Computed values

## adsorbed Al cluster of size n = 5 on Si(111) whose top Si atoms each carry one H, lowest total energy among the structures sampled, no cluster-surface reaction
r2SCAN+rVV10 results
remark: this method missed its lab check; a larger cell may hold a lower, longer shape; rests on an intact structure that is metastable against reacting with the surface; the heaped form may be barely stable, or a saddle
average adatom–adatom binding energy per atom of the cluster, isolated-adatom reference (positive = attractive): 1.16 eV
energy required to detach a single atom from the cluster onto the bare surface as an isolated adatom: 1.43 eV
formation energy per atom relative to the bulk metal: 1.76 eV
cluster binding energy per atom with respect to atoms in vacuum (> 0 if bound): 1.98 eV
dissociation energy into adsorbed 3-atom and 2-atom clusters: 2.55 eV